Q: What does PBE+rVV10L give for a two-dimensional crystal of orthorhombic NbMoSe4 [Pmma] (layer count 4) (remark: doubtful: the cell may not be fully relaxed)?
A: The E_vac − EF is 5.6 eV.

Task: estimate the PET-OMAD-S (machine-learned potential) result for NaLaGa8 [C2/m].
Answer: G_Hill 20.16 GPa and E_VRH 53.81 GPa

Q: What does PET-OMat-S+D3(BJ) (machine-learned potential) give for Va_O⁰ in wurtzite ZnO (zinc-rich, 36 atoms/cell)?
A: The defect formation enthalpy ΔHf is 0.9 eV.

Q: What does HSE06@PBE give for a two-dimensional crystal of monoclinic WMoTe4 [C2/m] (layer count 2)?
A: The electron affinity χ is 3.4 eV.

Q: What does WC give for Ti_Ga (site 3 of 3) in trigonal Ga3Al3P2As4 [P3m1] (substituted fraction x = 1/9)?
A: The calculated max. energy gap near EF is 0.287 eV and the calculated ε(lowest unoccupied) − ε(highest occupied) is 0.000 eV.

Q: What does GGA-PBE give for a (11-20)-oriented surface of rhombohedral In2PSb [R-3m] (film 4.0 angstroms in thickness)?
A: The density of states within about 0.2 eV of the Fermi energy is 0.293 states/eV per atom.

Q: What does HSE give for a (100)-oriented surface of orthorhombic HgGeSe2 [Pmn21] (film 3.9 angstroms in thickness)?
A: The calculated minimum vertical band gap is 1.003 eV.

Task: estimate the PBE+D3(BJ) result for Sb_Nb in trigonal NbWS3Te [P3m1] (substituted fraction x = 1/4).
Answer: substitutional energy 3.3 eV